{"compound": "4H-SiC", "system": "chlorine on the carbon site, 4H polytype, hexagonal (h) C site, charge -1, no free-carrier scattering, 1e20 defects/cm³, averaged over directions", "method": "r2SCAN + T-matrix and Boltzmann transport", "remark": "this method missed its lab check on dopants that give free carriers", "κ_lat at 300 K with the defects modeled as pure mass disorder [W/m·K]": 322}